Crystal	Space group	System	Method	Remark	Electron affinity (EA) [eV]	experimental value
W3S4Se2	Cm	sheet, 1 layer	r2SCAN+rVV10	doubtful	3.99	-
Sb2SeTe2	R3m	sheet, 1 layer	PBE+D3(BJ)	doubtful	4.57	-
Li2MnO2F	Cc, #9	(010) facet, slab thickness = 4.4 Å	LDA+U	-	4.35	-
WMoS4	-	sheet	DFT-PBE	-	3.87	-
WMoS2Se2	Cm, #8	atomically thin sheet, 2L	r2SCAN+D3(BJ)	-	4.10	-
GaAlN2	P4/mmm, #123	(110) facet, slab thickness = 8.3 Å	PBE+D3(BJ)	-	3.30	-
2H-tungsten(IV) telluride	-	atomically thin sheet, 1 monolayer	HSE06@PBE	-	3.16	-
tetragonal rutile tin(IV) oxide	-	(001) facet, slab thickness = 6.4 Å	revTPSS	-	5.81	SnO2 (P42/mnm): electron affinity = 4.8 eV
karrooite (magnesium dititanate)	-	(001) facet, slab thickness = 15.2 Å	DFT-PBE	-	3.94	-
Bi2SeTe2	R3m, #160	atomically thin sheet, 2L	rev-vdW-DF2	doubtful	5.35	-
CdPTe3	R-3	sheet, 1 layer	rev-vdW-DF2	-	4.54	-
cubic strontium difluoride	-	(111) facet, slab thickness = 6.7 Å	HSEsol	-	1.11	-